Computed values

crystal  space group  system  functional  remark  top zone-centre optical mode [cm⁻¹]
tin germanide SnGe  P-3m1  pressurized to 4 GPa  optB88-vdW  without LO-TO splitting  235